Computed values

compound & space group & theory & density of states N(E) averaged over approximately EF ± 0.2 eV [states/eV per atom] & average Fermi velocity [10⁵ m/s] \\
\hline
TiZn & #123 & r2SCAN & 0.982 & 3.139 \\